Simulation summary

## β-Ga2O3 (C2/m) with Ta on 2.5% of the Ga sites (9.5×10²⁰ cm⁻³), periodic array of neutral dopants, site beside 6 O, at the undoped r2SCAN lattice, site symmetry m, no spin-orbit coupling
r2SCAN results
remark: not checked against measurements
rigid-band Fermi level above the CBM of the pristine host at the same electron density: 1.043 eV
rigid-band density of states at the Fermi level of the undoped host at the same electron concentration: 1.7e+21 per eV per cm³